{"compound": "Mo(110)-(2×1) with 0.5 ML of O in threefold hollow sites", "system": "surface Mo atom (bonded to O and 10 Mo, and to O and C of the adsorbate; 1.1 Å below the adsorbate-free surface's top heavy atom; one of 2 alike) beside intact adsorbed tricarbonyl(2,3-dimethylbutadiene)ruthenium, adsorbed at an areal density of 0.89/nm²", "method": "r2SCAN+rVV10", "remark": "at best metastable, as a reacted form is lower", "bond length d(Mo-O) [angstrom]": 2.11, "smallest bond length d(Mo–Mo) [angstrom]": 2.64, "length of the longest molybdenum–molybdenum bond [angstrom]": 3.19, "distance from surface Mo to the bonded O atom of the adsorbate [angstrom]": 2.21, "distance from surface Mo to the bonded C atom of the adsorbate [angstrom]": 2.25}